Simulation summary

Al(Me-AMD)I2 adsorbed on Al/Sc-terminated Al3Sc(111) (Me-amd: N,N'-dimethylacetamidinate) was studied in detailed balance with unit sticking on optB88-vdW//rev-vdW-DF2 (remark: the same calculation in rev-vdW-DF2 missed its lab check on binding energies; an adsorbate has partly split; some starts fell apart, so it may be short-lived), where its common logarithm of the desorption rate coefficient k_des in s⁻¹ at 200 °C equals -2.5, its common logarithm of the desorption rate coefficient k_des in s⁻¹ at 300 °C equals 1.2 and its common logarithm of the desorption rate coefficient k_des in s⁻¹ at 400 °C equals 3.9.